DFT results

compound	symmetry	system	method	remark	quadrupole coupling eQVzz/h of ⁶⁹Ga [MHz]	net spin on the atom (in its Voronoi cell) [electrons]
wurtzite GaN	P63mc	Al on Ga's site next to F on N's site, charge +1, spin 1/2, about Cs symmetry, nucleus: Ga with 3 N at 1.89 to 1.91 Å, 3.4 Å from the atom with the most spin, mean of 2 alike	PBEsol on HSE06 geometries	this charge is never the stable one	77.2	0.059
β-Ga2O3	C2/m	Sb on Ga's site, charge +1, spin 1/2, on the Ga site with 6 O at a mean 2.00 Å, about Cs symmetry, nucleus: Ga with 4 O at 1.82 to 1.85 Å, 3.42 Å from the atom with the most spin, mean of 2 alike	DD-PBE0 on HSE06 geometries	this charge is never the stable one	-24.0	0.008